{"formula": "orthorhombic Co₈MnPdPt₂", "sg": "Amm2, #38", "xc": "PBEsol+DMFT", "max. long-lived d moment (PM state) [μ_B]": 3.681, "max. instantaneous d moment [μ_B]": 3.823}
{"formula": "orthorhombic BNb", "sg": "Pnma, #62", "xc": "PBEsol+DMFT", "max. long-lived d moment (PM state) [μ_B]": 0.023, "max. instantaneous d moment [μ_B]": 1.681, "quasiparticle mass enhancement": 1.069}
{"formula": "tetragonal CrMn₂Se₄", "sg": "P4̄2m, #111", "xc": "PBEsol+DMFT", "max. long-lived d moment (PM state) [μ_B]": 3.780, "max. instantaneous d moment [μ_B]": 3.918}
{"formula": "PdTeI2", "sg": "P21/m", "case": "+1.5% shear strain between [100] and [010]", "xc": "PBEsol+DMFT", "max. long-lived d moment (PM state) [μ_B]": 0.021, "max. instantaneous d moment [μ_B]": 0.713, "quasiparticle mass enhancement": 1.011}
{"formula": "Zn5NiSe8", "sg": "F-43m", "xc": "PBEsol+DMFT", "max. long-lived d moment (PM state) [μ_B]": 0.217, "max. instantaneous d moment [μ_B]": 1.129, "quasiparticle mass enhancement": 1.101}
{"formula": "tetragonal C₂CrHf₄N₃", "sg": "I4mm, #107", "xc": "PBEsol+DMFT", "remark": "not the ground state", "max. long-lived d moment (PM state) [μ_B]": 2.235, "max. instantaneous d moment [μ_B]": 2.724}
{"formula": "tetragonal CoSi₂TaV", "sg": "I4̄m2, #119", "xc": "PBEsol+DMFT", "max. long-lived d moment (PM state) [μ_B]": 1.414, "max. instantaneous d moment [μ_B]": 2.362, "quasiparticle mass enhancement": 1.928}
{"formula": "tetragonal AlFe₂Ti", "sg": "P4/mmm, #123", "xc": "PBEsol+DMFT", "max. long-lived d moment (PM state) [μ_B]": 0.351, "max. instantaneous d moment [μ_B]": 1.692, "quasiparticle mass enhancement": 1.450}
{"formula": "Zr2Pd2InP", "sg": "I-42d", "xc": "PBEsol+DMFT", "max. long-lived d moment (PM state) [μ_B]": 0.019, "max. instantaneous d moment [μ_B]": 0.837}
{"formula": "tetragonal Al₂CrMnPt₄", "sg": "P4mm, #99", "xc": "PBEsol+DMFT", "max. long-lived d moment (PM state) [μ_B]": 3.856, "max. instantaneous d moment [μ_B]": 4.017}
{"formula": "trigonal CrH₆LiTl₂", "sg": "P3̄m1, #164", "xc": "PBEsol+DMFT", "max. long-lived d moment (PM state) [μ_B]": 3.112, "max. instantaneous d moment [μ_B]": 3.323}
{"formula": "tetragonal HfMoPdTi", "sg": "P4mm, #99", "case": "+3.6% biaxial strain in the (001) plane", "xc": "PBEsol+DMFT", "max. long-lived d moment (PM state) [μ_B]": 0.129, "max. instantaneous d moment [μ_B]": 1.744, "quasiparticle mass enhancement": 1.117}
{"formula": "Pb2FeTaO6", "sg": "Pmm2", "case": "+2% uniaxial strain along [001], other dimensions held", "xc": "PBEsol+DMFT", "remark": "not the ground state", "max. long-lived d moment (PM state) [μ_B]": 4.684, "max. instantaneous d moment [μ_B]": 4.713}
{"formula": "orthorhombic FeGeMn", "sg": "Pmmn, #59", "case": "+2.4% biaxial strain in the (001) plane, other dimensions held", "xc": "PBEsol+DMFT", "max. long-lived d moment (PM state) [μ_B]": 2.970, "max. instantaneous d moment [μ_B]": 3.257}
{"formula": "orthorhombic Ni₅Pd₃", "sg": "Cmmm, #65", "xc": "PBEsol+DMFT", "max. long-lived d moment (PM state) [μ_B]": 0.522, "max. instantaneous d moment [μ_B]": 1.051, "quasiparticle mass enhancement": 2.721}
{"formula": "MgCrIn4Se8", "sg": "R3m", "xc": "PBEsol+DMFT", "max. long-lived d moment (PM state) [μ_B]": 3.775, "max. instantaneous d moment [μ_B]": 3.924}
{"formula": "cubic GeRu₃", "sg": "Fm3̄m, #225", "xc": "PBEsol+DMFT", "max. long-lived d moment (PM state) [μ_B]": 0.664, "max. instantaneous d moment [μ_B]": 1.657, "quasiparticle mass enhancement": 1.518}
{"formula": "tetragonal CdO₄Rb₂Ti", "sg": "I4̄, #82", "xc": "PBEsol+DMFT", "max. long-lived d moment (PM state) [μ_B]": 0.048, "max. instantaneous d moment [μ_B]": 1.224}
{"formula": "NbNi5Pd3", "sg": "Imm2", "xc": "PBEsol+DMFT", "max. long-lived d moment (PM state) [μ_B]": 0.337, "max. instantaneous d moment [μ_B]": 1.747, "quasiparticle mass enhancement": 1.988}
{"formula": "cubic NbO", "sg": "Pm3̄m, #221", "case": "+2.25% shear strain between [001] and [110]", "xc": "PBEsol+DMFT", "max. long-lived d moment (PM state) [μ_B]": 0.115, "max. instantaneous d moment [μ_B]": 1.581, "quasiparticle mass enhancement": 1.131}
{"formula": "monoclinic CoNiP₂Sr", "sg": "C2, #5", "xc": "PBEsol+DMFT", "max. long-lived d moment (PM state) [μ_B]": 0.329, "max. instantaneous d moment [μ_B]": 1.431, "quasiparticle mass enhancement": 1.334}
{"formula": "rhombohedral Co₇Mo₂Nb₄", "sg": "R3m, #160", "case": "+1.2% biaxial strain in the (0001) plane", "xc": "PBEsol+DMFT", "max. long-lived d moment (PM state) [μ_B]": 0.559, "max. instantaneous d moment [μ_B]": 1.802, "quasiparticle mass enhancement": 1.406}
{"formula": "rhombohedral CuGa₄MnSe₈", "sg": "R3m, #160", "case": "on the lattice of CuIn4MnSe8", "xc": "PBEsol+DMFT", "max. long-lived d moment (PM state) [μ_B]": 4.222, "max. instantaneous d moment [μ_B]": 4.305}
{"formula": "tetragonal Ga₂Mn₅Pb", "sg": "I4̄m2, #119", "xc": "PBEsol+DMFT", "remark": "not the ground state", "max. long-lived d moment (PM state) [μ_B]": 3.167, "max. instantaneous d moment [μ_B]": 3.402}
{"formula": "CoRhAl6", "sg": "R3m", "xc": "PBEsol+DMFT", "max. long-lived d moment (PM state) [μ_B]": 0.760, "max. instantaneous d moment [μ_B]": 1.592, "quasiparticle mass enhancement": 1.682}
{"formula": "tetragonal Fe₄Hf₃V", "sg": "P4/mmm, #123", "xc": "PBEsol+DMFT", "max. long-lived d moment (PM state) [μ_B]": 0.503, "max. instantaneous d moment [μ_B]": 1.888, "quasiparticle mass enhancement": 1.608}
{"formula": "cubic perovskite BaNbO3", "sg": "Pm-3m", "case": "+2% biaxial strain in the (110) plane, other dimensions held", "xc": "PBEsol+DMFT", "max. long-lived d moment (PM state) [μ_B]": 0.235, "max. instantaneous d moment [μ_B]": 1.495, "quasiparticle mass enhancement": 1.277}
{"formula": "orthorhombic GaInMo₂O₈", "sg": "Imm2, #44", "case": "+4.5% shear strain between [001] and [010]", "xc": "PBEsol+DMFT", "max. long-lived d moment (PM state) [μ_B]": 1.381, "max. instantaneous d moment [μ_B]": 1.965}
{"formula": "rhombohedral Cr₂HfN₅Ti₂", "sg": "R3m, #160", "case": "+2.4% biaxial strain in the (0001) plane, other dimensions held", "xc": "PBEsol+DMFT", "max. long-lived d moment (PM state) [μ_B]": 2.766, "max. instantaneous d moment [μ_B]": 3.026}
{"formula": "La2NiP", "sg": "Pnma", "xc": "PBEsol+DMFT", "max. long-lived d moment (PM state) [μ_B]": 0.061, "max. instantaneous d moment [μ_B]": 1.024, "quasiparticle mass enhancement": 1.097}
{"formula": "tetragonal Nb₄W₅", "sg": "I4/mmm, #139", "case": "+3.6% uniaxial strain along [110]", "xc": "PBEsol+DMFT", "max. long-lived d moment (PM state) [μ_B]": 0.066, "max. instantaneous d moment [μ_B]": 1.715, "quasiparticle mass enhancement": 1.043}
{"formula": "monoclinic Cl₆CuIr", "sg": "C2/m, #12", "xc": "PBEsol+DMFT", "max. long-lived d moment (PM state) [μ_B]": 0.000, "max. instantaneous d moment [μ_B]": 0.120, "quasiparticle mass enhancement": 1.000}